Calculated properties

With r2SCAN ΔSCF on r2SCAN+rVV10 geometries, we obtain for a surface Rh atom (bonded to 9 Rh, and to C of the adsorbate; 0.1 Å above the adsorbate-free surface's top heavy atom) beside intact adsorbed CF3 on clean Rh(111) (surface coverage 1.01 nm⁻²) (remark: its lab check passed, but had no case like this) a core-level Rh 3d5/2 binding energy (from the Fermi level, calibrated to one measured line) of 307.28 eV, a core-level Rh 3d5/2 binding-energy shift (relative to the substrate's own line) of 0.06 eV, an initial-state part of the Rh 3d5/2 shift (relative to the substrate's own line) of -0.31 eV and a final-state (screening) part of the Rh 3d5/2 shift (relative to the substrate's own line) of 0.37 eV.